DFT results

## OH-terminated m-ZrO2(-111) (4.5 bridging OH nm⁻²), surface Zr atom (bonded to 6 O, and to O of the adsorbate; 1.7 Å below the adsorbate-free surface's top heavy atom) beside intact adsorbed iPrOH, areal coverage of 0.75 per square nanometer
PBEsol ΔSCF on r2SCAN+rVV10 geometries results
remark: its lab check passed, but had no case like this; its calibration, in a metal, may not carry over; a bond of the surface opens; less sure for a transition metal in a compound
core-level Zr 3d5/2 binding energy (from the vacuum level of the adsorbate-free surface, calibrated to one measured line): 185.83 eV